Computed values

Task: estimate the r2SCAN+rVV10 result for PbAcO2Br (space group I4mm).
Answer: mean Bader charge (Pb) 1.29 e, mean Bader charge (Ac) 2.21 e, mean Bader charge (O) -1.35 e and mean Bader charge (Br) -0.79 e

Task: estimate the r2SCAN result for Mg₄NbRh₅ (space group P4/mmm).
Answer: mean Bader charge (Mg) 1.58 e, mean Bader charge (Nb) 1.36 e and mean Bader charge (Rh) -1.54 e